Within r2SCAN+rVV10, a slab model of the monoclinic Hf₀.₅Zr₀.₅O₂ (110) surface (P21/c, free-standing, 8 cation layers) (Hf/Zr in alternate layers, double-sided adsorption, 3 NH₃ per side, cell area 38 Å²) (remark: not checked against measurements; some molecules are loosely bound and turn easily; sensitive to the arrangement of H) is found to have an effective coordination number (ECN) in cation layer 7, counting from the face with higher E_vac of 6.8 and an effective coordination number (ECN) in cation layer 8, counting from the face with higher E_vac of 6.3.